Computed values

rhombohedral aluminium fluoride, C replacing F
functional: DD-RSH-CAM
r_min(C–Al), charge state q = 0: 1.96 Å
C dopant offset from the lattice site at q = 0: 0.19 Å
r_min(C–Al), charge state q = -1: 1.86 Å
C dopant offset from the lattice site at q = -1: 0.25 Å
r_min(C–Al), charge state q = -2: 1.90 Å
C dopant offset from the lattice site at q = -2: 0.73 Å

monoclinic ordered Ga0.125Al0.875N (space group Cm, #8), C replacing N, chemically ordered alloy, host site 2a with 3 Al/1 Ga coordination, d_avg = 1.91 Å
functional: DFT-HSE06
remark: this charge state isn't settled
r_min(C–Al), charge state q = -1: 1.89 Å
C dopant offset from the lattice site at q = -1: 0.02 Å

monoclinic YAl3N4 (yttrium aluminum nitride) (space group Cm, #8), C replacing N, chemically ordered alloy, host site 2a with 2 Al/2 Y coordination, d_avg = 1.99 Å
functional: DD-RSH-CAM
remark: this charge state isn't settled
r_min(C–Al), charge state q = 0: 1.94 Å
C dopant offset from the lattice site at q = 0: 0.04 Å
r_min(C–Al), charge state q = -1: 1.89 Å
C dopant offset from the lattice site at q = -1: 0.11 Å

cubic ordered In0.75Al0.25As (space group P-43m, #215), C replacing As, ordered alloy
functional: DD-RSH-CAM
r_min(C–Al), charge state q = -1: 1.99 Å
C dopant offset from the lattice site at q = -1: 0.05 Å